DFT results

Task: estimate the DFT (PBEsol) result for CuAu-ordered GaAlN2.
Answer: calculated band gap 2.67 eV

Q: What does PET-OMat-S (machine-learned potential) give for ZrNb2MoN4 (P2/m, No. 10)?
A: The bulk modulus is 279 GPa.

Task: estimate the DFT (PBEsol) result for Li3As (Pm-3m, No. 221).
Answer: density of states within about 0.2 eV of the Fermi level 0.460 states/eV per atom, shear modulus (Hill average) 18.36 GPa, Young's modulus (Hill average) 47.01 GPa, elastic constant C11 51.92 GPa, elastic constant C12 27.53 GPa and elastic constant C44 24.15 GPa

Q: What does DFT (PBE) give for Sr2Cl2BrI (R3m, No. 160) (+3.6% isotropic strain within the (0001) plane)?
A: The energy relative to the unstrained cell is 6.082 meV/atom and the mean in-plane stress, positive in tension is 0.801 GPa.

Task: estimate the PBE+D3(BJ) result for Mo2SSe3 (P-3m1, No. 164) (-0.75% isotropic strain within the (0001) plane).
Answer: calculated band gap 0.43 eV

Task: estimate the DFT (PBE) result for Zr3TiS8 (Amm2).
Answer: longest distance from Ti to its first shell of neighbours 2.864 Å

Task: estimate the DFT-LDA result for Pt3Mg3ZnSn (Pmm2, No. 25).
Answer: density of states within about 0.2 eV of the Fermi level 0.361 states/eV per atom

Q: What does DFT-LDA give for HfCo2 (Fd-3m, No. 227) (pressure: 12 GPa) (remark: without LO-TO splitting)?
A: The highest zone-center phonon is 377 cm⁻¹.